Computed values

Task: estimate the DFT (PBEsol) result for Cd1 Hg3 Te4 (P-4m2) (+3% shear strain between [100] and [001]).
Answer: mean distance to the nearest neighbour 2.812 Å, shortest distance from Cd to its first shell of neighbours 2.806 Å and longest distance from Cd to its first shell of neighbours 2.819 Å

Q: What does DFT (PBEsol) give for a freestanding sheet of Se1 Te1 Ti1?
A: The mean distance to the nearest neighbour is 2.592 Å, the height between the outermost atoms is 3.805 Å, the lattice constant a is 3.464 Å, the lattice constant b is 6.162 Å and the mean distance from the Ti site to its 6 nearest neighbours is 2.659 Å.

Task: estimate the DFT (PBEsol) result for Bi2 Cl1 La1 O4 (P4/mmm) (on the lattice of YBi2O4Cl).
Answer: mean distance to the nearest neighbour 2.374 Å and mean distance from the La site to its 8 nearest neighbours 2.445 Å

Task: estimate the DFT (PBE) result for B1 ScN (+3% uniaxial strain along [001], other dimensions held).
Answer: mean distance to the nearest neighbour 2.253 Å, shortest distance from Sc to its first shell of neighbours 2.253 Å and longest distance from Sc to its first shell of neighbours 2.321 Å

Q: What does DFT (PBEsol) give for Al1 N2 Sc1 (P3m1) (on the lattice of InAlN2)?
A: The mean distance to the nearest neighbour is 1.987 Å and the mean distance from the Sc site to its 4 nearest neighbours is 2.089 Å.

Q: What does r2SCAN meta-GGA give for Cr1 Fe1 Ni1 Pt1 (Pmm2) (+1.5% biaxial strain in the (100) plane, other dimensions held)?
A: The mean distance to the nearest neighbour is 2.550 Å, the shortest distance from Fe to its first shell of neighbours is 2.484 Å and the longest distance from Fe to its first shell of neighbours is 2.858 Å.

Task: estimate the rev-vdW-DF2 result for TaSnTe4 (P-6m2) (+4.5% shear strain between [11-20] and [0001]).
Answer: mean distance to the nearest neighbour 2.940 Å, shortest distance from Ta to its first shell of neighbours 2.807 Å and longest distance from Ta to its first shell of neighbours 2.815 Å

Q: What does r2SCAN meta-GGA give for O6 Pb1 Sr1 Zr2 (P4/mmm) (on the lattice of PbSrTi2O6)?
A: The mean distance to the nearest neighbour is 2.121 Å and the mean distance from the Zr site to its 6 nearest neighbours is 1.964 Å.